Simulation summary

compound & system & functional & remark & domain-wall propagation barrier in the absence of the defect, at equal wall area [eV] \\
\hline
Y_Hf–V_O pair at the 180° domain wall lying in the (100) plane of the polar o-phase (Pca2₁) of HfO₂ & tetragonal order retained and polar layers in registry across the DW, defect charge +1, sites (0.5, 0, 0.5) and (0.25, -0.25, 0.75) of the nonpolar reference cell, O site coordination 3, 1 pair/51 Å² of DW, DW propagation by intra-tetrahedral O displacement & LDA on r2SCAN+rVV10 geometries & not checked against measurements; depends on the cell's width & 0.316 \\
La_Hf–V_O pair at the 180° domain wall lying in the (010) plane of the polar o-phase (Pca2₁) of HfO₂ & tetragonal order retained and polar layers in registry across the DW, defect charge +1, sites (0, 0, 0) and (-0.25, -0.25, -0.25) of the nonpolar reference cell, O site coordination 3, 1 pair/53 Å² of DW, DW propagation by intra-tetrahedral O displacement & LDA on r2SCAN+rVV10 geometries & not checked against measurements & 0.191 \\
La_Hf–V_O pair at the 180° domain wall lying in the (100) plane of the polar o-phase (Pca2₁) of Hf₀.₅Zr₀.₅O₂ & with the tetragonal pattern reversed and the polar layers in register, cations ordered in planes that alternate along c, charge +1, defect at (0, 0, 0) and (0.25, -0.25, 0.25) of the non-polar parent's cell, 3-fold O site, one defect per 51 Å² of wall, wall moving with oxygen crossing the cation plane & PBEsol on r2SCAN+rVV10 geometries & not checked against measurements & 0.116 \\